Computed values

When an In atom (bonded to 5 O and 1 H; to 5 O without the defect; 2.00 Å from the defect) at interstitial H (charge -1; as H on metal; nearest metals In at 1.8 Å, In at 2.0 Å, In at 3.0 Å, Ga at 3.0 Å and Zn at 3.2 Å) in amorphous indium gallium zinc oxide with an atomic ratio of In:Ga:Zn = 2:1:2 is calculated with HSE06 on r2SCAN geometries (remark: such values missed their lab check, which had only other elements; a learned potential made the glass; usually not the lowest form at this charge), the quadrupole coupling C_Q of ¹¹⁵In is -188 MHz.
When an In atom (bonded to 4 O; 3.07 Å from the defect) at interstitial H (charge +1; as a hydroxyl; nearest metals Ga at 2.5 Å, Ga at 2.6 Å, Zn at 2.6 Å, In at 2.7 Å and Ga at 2.9 Å) in InGaZnO4 in a low-density amorphous state at 5.24 g/cm³ is calculated with r2SCAN (remark: such values missed their lab check, which had only other elements; a learned potential made the glass), the quadrupole coupling C_Q of ¹¹⁵In is 285 MHz and the field-gradient asymmetry η is 0.42.